{"compound": "LuU2O2Se3", "space_group": "I4/mmm", "method": "r2SCAN", "remark": "the magnetic order is undecided", "net moment [μB per atom]": 0.61}
{"compound": "Y4ZnSi3", "space_group": "Pmm2, orthorhombic", "system": "H at an interstitial site (H_i)", "method": "r2SCAN", "binding energy of one added H atom [eV]": 0.79, "volume that one added H atom takes up [Å³]": -0.3, "change of the cell's net moment with one H atom added [μB]": 0.05}
{"compound": "AgMg2AlSe4(1 0 2)", "space_group": "I-42m, tetragonal", "method": "r2SCAN", "ionization potential [eV]": 5.86}
{"compound": "Cu2InBSe4", "space_group": "I-4, tetragonal", "method": "r2SCAN+rVV10", "calculated band gap [eV]": 0.99}
{"compound": "YMoN3", "space_group": "Pna21, orthorhombic", "method": "r2SCAN", "shear modulus [GPa]": 75, "Young's modulus [GPa]": 195}
{"compound": "TiMo7", "space_group": "P4/mmm", "system": "(103) surface", "method": "r2SCAN", "surface energy [J/m²]": 3.30}
{"compound": "MnZn15", "space_group": "P-6m2", "system": "(0001) surface", "method": "RPBE", "remark": "relaxed again to a volume 9% larger than its try's", "adsorption energy of H by RPBE [eV]": 0.36, "adsorption energy of OH by RPBE [eV]": 0.03, "adsorption energy of H less that of OH by RPBE [eV]": 0.33}
{"compound": "Ca2VO3", "space_group": "P-3m1, trigonal", "method": "r2SCAN+rVV10", "energy of formation [eV per atom]": -2.95}